Computed values

We ran r²SCAN on Ca₂GaO₆Ru (space group P2₁/c, no. 14) and found that its average frequency weighted by the Ca partial VDOS is 215 1/cm, its average frequency weighted by the Ga partial VDOS is 221 1/cm, its average frequency weighted by the Ru partial VDOS is 270 1/cm and its average frequency weighted by the O partial VDOS is 421 1/cm. We ran r²SCAN on trivanadium tetrasulfide (V₃S₄) (space group C2/m, no. 12) and found that its average frequency weighted by the V partial VDOS is 216 1/cm and its average frequency weighted by the S partial VDOS is 282 1/cm. We ran r2SCAN+rVV10 on C₈H₇BrO (space group Cc, no. 9) and found that its average frequency weighted by the C partial VDOS is 841 1/cm, its average frequency weighted by the H partial VDOS is 1638 1/cm, its average frequency weighted by the O partial VDOS is 463 1/cm and its average frequency weighted by the Br partial VDOS is 112 1/cm. When BaYCuFeO5 (space group P4mm) is calculated with r2SCAN+U, the average frequency weighted by the Ba partial VDOS is 103 1/cm, the average frequency weighted by the Y partial VDOS is 173 1/cm, the average frequency weighted by the Cu partial VDOS is 220 1/cm, the average frequency weighted by the Fe partial VDOS is 268 1/cm and the average frequency weighted by the O partial VDOS is 382 1/cm.